First-principles data

When N on O's site in HfSiO4 in I41/amd is calculated with the study of a defect (r²SCAN, against HSE06's band edges), the defect formation energy at mid-gap under the most favorable growth conditions is 1.32 eV.
We ran the study of a defect (r²SCAN, against HSE06's band edges) on Au(i) in rhombohedral ordered ZnGa0.75Al1.25O4 in #155 and found that its defect formation energy at mid-gap under the most favorable growth conditions is 6.10 eV and its gold interstitial defect formation energy relative to the pure element, with the Fermi level at midgap is 6.10 eV.